Simulation summary

1. film of amorphous Ti0.8Sc0.2O1.9 on 4H-SiC: r2SCAN with hybrid band edges (remark: a learned potential made the glass; this method failed a lab check: barrier for electrons) electron barrier -0.248 eV
2. Sr3Au2As4 (space group C2/m), recoil-free γ-ray resonance absorption by gold-197: r2SCAN+rVV10 quadrupole splitting (Au) 4.48 mm/s, field gradient Vzz (Au) 40.5 ×10²¹ V/m², field gradient's asymmetry (Au) 0.51
3. LaSc2NiIr2Sn3 (space group Amm2), recoil-free γ-ray resonance absorption by iridium-193: DFT (r2SCAN) quadrupole splitting (Ir) 6.09 mm/s, field gradient Vzz (Ir) 39.5 ×10²¹ V/m², field gradient's asymmetry (Ir) 0.02
4. LaGaOS2 (space group Pbcm), fluorine substitutional on oxygen (FO), growth conditions most conducive to defect formation: r2SCAN with HSE06 band edges formation energy with Fermi level at valence band top (charge +1) -0.06 eV
5. CeCuPH (space group P-3m1): DFT (r2SCAN) mean Bader basin volume (Ce) 19.4 Å³, mean Bader basin volume (Cu) 13.4 Å³, mean Bader basin volume (P) 22.2 Å³, mean Bader basin volume (H) 5.9 Å³
6. MgZn2N2 (space group P-3m1): DFT (r2SCAN) hole polaron mass 1.6 m_e
7. RbRuCl6 (space group R-3m): r2SCAN + spin-orbit coupling orbital moments (spins along a, Ru) 0.016 μB, orbital moments (spins along a, Cl) 0.006 μB
8. TlSrVO4 (space group P2_12_12_1): DFT (r2SCAN) rms displacement along one axis at 298 K (Tl) 0.120 Å, rms displacement along one axis at 298 K (Sr) 0.095 Å, rms displacement along one axis at 298 K (V) 0.080 Å, rms displacement along one axis at 298 K (O) 0.115 Å
9. Ag3AuSe2 (space group I4132), Mn on Ag's site, in the growth that favours it most: r2SCAN with HSE06 band edges (remark: further charges may be stable) formation energy with Fermi level in mid gap 0.40 eV
10. Pt (001) in contact with α-cristobalite-type SiO2 (111): r2SCAN+rVV10 spacing 2.85 Å
11. CaAuBi2 (space group I4/mmm), 197Au Mössbauer spectrum: r2SCAN+rVV10 quadrupole splitting (Au) -0.24 mm/s, field gradient Vzz (Au) -2.30 ×10²¹ V/m², field gradient's asymmetry (Au) 0.00
12. K2OsO2(OH)4 (space group I4/mmm), 189Os Mössbauer spectrum: DFT (r2SCAN) isomer shift against a source of ¹⁸⁹Ir (Os) -0.01 mm/s, quadrupole coupling (Os) -18.06 mm/s, field gradient Vzz (Os) -25.4 ×10²¹ V/m², field gradient's asymmetry (Os) 0.00
13. TaMn2Pd9 (space group P4/mmm): r2SCAN + spin-orbit coupling orbital moments (spins along c, Mn) 0.018 μB, orbital moments (spins along a, Mn) 0.017 μB
14. Bi2S6O21 (space group P-1), O vacancy, site 2i at 0.23 0.7 0.03: r2SCAN with HSE06 band edges (remark: further charges may be stable) transition level above valence band (+2/0) 1.40 eV, transition level below conduction band (+2/0) 4.55 eV
15. Hf5TaFe4 (space group P4/mmm): r2SCAN + spin-orbit coupling orbital moments (spins along c, Ta) -0.028 μB, orbital moments (spins along a, Ta) -0.011 μB
16. BaAuGe3 (space group I4mm): DFT (r2SCAN) quadrupole coupling size (Au) 36.4 MHz, highest NQR line (Au) 18.2 MHz